First-principles data

Within DFT-PBEsol, PdAg3N [Pm-3m] is found to have a Drude plasma energy ħω_p averaged over directions of 2.057 eV, a directionally averaged resistivity–mean free path product of 51.06 10⁻¹⁶ Ω m², a Poisson's ratio (Hill) of 0.351, a polycrystalline longitudinal elastic wave velocity v$_{l}$ of 4.452 km/s, an aggregate shear-wave velocity V$_{S}$ of 2.132 km/s and a Debye temperature (elastic) of 291.0 K.
Zn3Ge [Pm-3m] was studied in DFT-PBEsol, where its Drude plasma energy ħω_p averaged over directions equals 10.58 eV, its directionally averaged resistivity–mean free path product equals 6.348 10⁻¹⁶ Ω m² and its Poisson's ratio (Hill) equals 0.459.
Within DFT-r2SCAN, tetragonal Al2 Si1 Ti1 [I$\bar{4}$m2, tetragonal] (on the lattice of ZrAl2Si) (remark: doubtful) is found to have a Drude plasma energy ħω_p averaged over directions of 2.000 eV, a c-axis unscreened plasma energy of 1.597 eV, a directionally averaged resistivity–mean free path product of 40.74 10⁻¹⁶ Ω m² and a ρ$_{0}$ × λ (∥ c) of 54.95 10⁻¹⁶ Ω m².
ThSi2-type BaGe2 [I41/amd] was studied in DFT-PBEsol (remark: doubtful), where its Drude plasma energy ħω_p averaged over directions equals 2.760 eV, its intraband plasma frequency ω$_{p}$ (E ∥ ab) equals 2.969 eV and its c-axis unscreened plasma energy equals 2.287 eV.